First-principles data

| formula | system | method | remark | result |
|---|---|---|---|---|
| coherently strained Si0.5Ge0.5 on (001) silicon | Ge vacancy (charge -1; spin moment 1 μB; 0.7 Å into the Si0.5Ge0.5 from the interface; nearest its centre are Ge at 2.0 Å, Ge at 2.0 Å and Si at 2.1 Å) in a stack | PBEsol on HSE06 geometries | atoms' shifts narrowly missed their lab check; one small model of the interface; includes a wider rearrangement of the stack; atoms move off their sites | initial-state Si 2p binding-energy shift caused by the defect (mean over 3 atoms 3.8 Å from the defect's centre) -0.31 eV; initial-state Si 2p binding-energy shift caused by the defect (one atom 3.9 Å from the defect's centre, the 3rd highest in value of 3 sorts there) -0.32 eV; initial-state Si 2p binding-energy shift caused by the defect (mean over 3 atoms 3.9 Å from the defect's centre, the 2nd highest in value of 3 sorts there) -0.22 eV; initial-state Si 2p binding-energy shift caused by the defect (one atom 3.9 Å from the defect's centre, the highest in value of 3 sorts there) -0.18 eV; initial-state Si 2p binding-energy shift caused by the defect (one atom 4.4 Å from the defect's centre) -0.13 eV |
| (001) silicon with a nitrided SiO2 dielectric | Si dangling bond (backed by three Si, a model of the Pb1 centre) with added F (charge 0; at the interface; nearest its centre are F at 0.8 Å, Si at 0.8 Å and Si at 2.7 Å) in a stack | PBEsol on HSE06 geometries | atoms' shifts narrowly missed their lab check; one small model of the interface | initial-state Si 2p binding-energy shift caused by the defect (one atom 4.1 Å from the defect's centre, the higher in value of 2 sorts there) 0.01 eV; initial-state Si 2p binding-energy shift caused by the defect (one atom 4.3 Å from the defect's centre) 0.05 eV; initial-state Si 2p binding-energy shift caused by the defect (one atom 4.4 Å from the defect's centre, the lower in value of 2 sorts there) -0.06 eV; initial-state Si 2p binding-energy shift caused by the defect (one atom 4.4 Å from the defect's centre, the higher in value of 2 sorts there) 0.04 eV; initial-state O 1s binding-energy shift caused by the defect (one atom 4.4 Å from the defect's centre) -0.05 eV |
| 4H-SiC(11-20) with an overlayer of SiO2 | O vacancy (charge 0; 0.6 Å into the amorphous SiO2 from the interface; nearest its centre are Si at 1.3 Å, Si at 1.5 Å and O at 2.3 Å) in a stack | PBEsol on HSE06 geometries | atoms' shifts narrowly missed their lab check; one small model of the interface | initial-state Si 2p binding-energy shift caused by the defect (one atom 3.4 Å from the defect's centre) -0.11 eV; initial-state O 1s binding-energy shift caused by the defect (one atom 3.5 Å from the defect's centre) 0.02 eV; initial-state Si 2p binding-energy shift caused by the defect (one atom 3.6 Å from the defect's centre, the lower in value of 2 sorts there) 0.00 eV; initial-state Si 2p binding-energy shift caused by the defect (one atom 3.6 Å from the defect's centre, the higher in value of 2 sorts there) 0.12 eV |
| Si4O5N2 on Si(001) | O vacancy with added F (charge -1; 2.1 Å into the amorphous Si4O5N2 from the interface; nearest its centre are Si at 0.5 Å, O at 1.5 Å and O at 1.5 Å) in a stack | PBEsol on HSE06 geometries | atoms' shifts narrowly missed their lab check; one small model of the interface | initial-state Si 2p binding-energy shift caused by the defect (one atom 0.5 Å from the defect's centre) -0.09 eV; initial-state O 1s binding-energy shift caused by the defect (one atom 1.5 Å from the defect's centre, the lower in value of 2 sorts there) -0.21 eV; initial-state O 1s binding-energy shift caused by the defect (one atom 1.5 Å from the defect's centre, the higher in value of 2 sorts there) -0.15 eV; initial-state N 1s binding-energy shift caused by the defect (one atom 2.0 Å from the defect's centre) -0.28 eV; initial-state Si 2p binding-energy shift caused by the defect (one atom 3.0 Å from the defect's centre) -0.19 eV; initial-state Si 2p binding-energy shift caused by the defect (one atom 3.1 Å from the defect's centre) -0.21 eV |
| Si3N4-covered Si(001) | N vacancy with added 2 F (charge +1; 0.2 Å into the Si from the interface; nearest its centre are F at 1.2 Å, F at 1.3 Å and Si at 2.3 Å) in a stack | PBEsol on HSE06 geometries | atoms' shifts narrowly missed their lab check; one small model of the interface | initial-state Si 2p binding-energy shift caused by the defect (one atom 3.9 Å from the defect's centre) 0.24 eV; initial-state N 1s binding-energy shift caused by the defect (one atom 4.0 Å from the defect's centre) 0.31 eV; initial-state Si 2p binding-energy shift caused by the defect (one atom 4.0 Å from the defect's centre) 0.37 eV; initial-state Si 2p binding-energy shift caused by the defect (one atom 4.1 Å from the defect's centre) 0.08 eV |
| HfO2/SiO2 bilayer on (001) silicon | O vacancy (charge 0; 0.5 Å into the amorphous SiO2 from the SiO2/HfO2 interface nearest the channel's upper face; nearest its centre are Si at 1.5 Å, O at 2.0 Å and Hf at 2.0 Å) in a stack | PBEsol on HSE06 geometries | atoms' shifts narrowly missed their lab check; one small model of the interface | initial-state Si 2p binding-energy shift caused by the defect (one atom 1.5 Å from the defect's centre) -1.20 eV; initial-state O 1s binding-energy shift caused by the defect (one atom 2.0 Å from the defect's centre) 0.58 eV; initial-state Hf 4f binding-energy shift caused by the defect (one atom 2.0 Å from the defect's centre) -0.22 eV; initial-state O 1s binding-energy shift caused by the defect (one atom 2.2 Å from the defect's centre) -0.45 eV; initial-state O 1s binding-energy shift caused by the defect (one atom 2.6 Å from the defect's centre) 0.39 eV; initial-state O 1s binding-energy shift caused by the defect (one atom 2.7 Å from the defect's centre) 0.03 eV |
| Al2O3-covered Si(001) | interstitial H (charge +1; 7.8 Å into the Si from the interface; nearest its centre are H at 0.0 Å, Si at 1.6 Å and Si at 1.6 Å) in a stack | PBEsol on HSE06 geometries | atoms' shifts narrowly missed their lab check; one small model of the interface | initial-state Si 2p binding-energy shift caused by the defect (mean over 2 atoms 1.6 Å from the defect's centre) 0.94 eV; initial-state Si 2p binding-energy shift caused by the defect (mean over 2 atoms 3.0 Å from the defect's centre) 0.37 eV; initial-state Si 2p binding-energy shift caused by the defect (mean over 4 atoms 3.1 Å from the defect's centre) 0.38 eV; initial-state Si 2p binding-energy shift caused by the defect (one atom 3.8 Å from the defect's centre) 0.34 eV; initial-state Si 2p binding-energy shift caused by the defect (one atom 3.9 Å from the defect's centre) 0.33 eV; initial-state Si 2p binding-energy shift caused by the defect (mean over 4 atoms 4.0 Å from the defect's centre) 0.32 eV |